Simulation summary

β-Si3N4(0001) with 6.0 OH/nm² and 6.0 NH/nm², band of the bend of OH bonded to Si (3 modes per cell) at the reacting site after the step O-H* + Hf(NMe2)4 → O-Hf(NMe2)3* + HNMe2, simulation cell of 1.5 nm² by PBEsol (remark: such values missed their lab check in r2SCAN+rVV10; the product may have lower forms) -> harmonic wavenumber (intensity-weighted mean) 1077 cm-1
α-cristobalite SiO2(101) with 4.9 single silanols per nm², band of the bend of OH bonded to Si (mixed with the Si-O stretch of OH bonded to Si; motion of the slab's own bonds; 2 modes per cell) at the reacting site before the step O-H* + SiMe3(NC4H8) → O-SiMe2(NC4H8)* + CH4, 1.6 nm² cell by PBEsol (remark: such values missed their lab check in r2SCAN+rVV10) -> harmonic wavenumber (intensity-weighted mean) 991 cm-1
otherwise hydrogen-covered silicon (110) face, band of the antisymmetric deformation of SiH3 bonded to Si (2 modes per cell) at the reacting site after the step SiH3CH3(g) → SiH3* + CH3* (at two bonded surface atoms (bare Si and bare Si)), simulation cell of 1.3 nm² by rev-vdW-DF2 (remark: the product may have lower forms) -> harmonic wavenumber (intensity-weighted mean) 907 cm-1
p(2×2)-O on Ru(0001) at a quarter monolayer in hcp hollows, band of the skeletal bend at CH bonded to two C and Pt (mixed with the rock of CH2 bonded to C and Ru; antisymmetric Pt-C stretch of CH3 bonded to Pt; one mode per cell) at the reacting site after the step Pt(MeCp)Me3 → C9H15Pt* + H* (Pt(MeCp)Me3 dissociates at a C-H bond of the ring's methyl), simulation cell of 1.0 nm² by rev-vdW-DF2 (remark: such values missed their lab check in r2SCAN+rVV10; the product may have lower forms) -> harmonic wavenumber 552 cm-1
amorphous InGaZnO4 surface with 6.9 OH groups per nm², band of the Si-H stretch of SiH2 bonded to N and O (the higher in wavenumber of 2 such; one mode per cell) at the reacting site before the step O-H* + O-SiH2(NEt2)* → (O)2SiH2* + HNEt2 (earlier: SiH2(NEt2)2 binds at O-H and loses NEt2 as HNEt2), simulation cell of 1.2 nm² by PBEsol (remark: such values missed their lab check in r2SCAN+rVV10; one small patch, and a learned potential made the glass) -> harmonic wavenumber 2134 cm-1